First-principles data

Formula & Space group & Case & Functional & Result \\
\hline
CaCuBi & P63/mmc & (0001) surface & r²SCAN+rVV10 & surface formation energy 0.9 J/m2 \\
barringerite (Fe2P) & - & (11-21) slab & RPBE & RPBE molecular adsorption energy of N2 -0.51 eV \\
Nb4Mn3Fe & Im-3m & - & DFT (r2SCAN) & K0 221 GPa \\
monoclinic In2BeBa2Se6 & Cc & - & r²SCAN+rVV10 & V/N 30 Å³ per atom \\
monoclinic HgPdMo3Ta(001) surface & P2/m & slab: large & RPBE & Ead of H using RPBE 0.31 eV; CO adsorption energy using the revised PBE functional of Hammer, Hansen and Nørskov -0.37 eV; ΔE(*H) − ΔE(*CO) (GGA-RPBE) 0.68 eV \\
tetragonal Ga4Pt3K & P4/mmm & - & r²SCAN+rVV10 & V/N 19 Å³ per atom \\
triclinic Pt5Ni6 & P1 & - & DFT (r2SCAN) & V/N 13 Å³ per atom \\
monoclinic AlTlRbCsS4 & C2/c & - & hybrid DFT (HSE06) & calculated bandgap energy 2.5 eV \\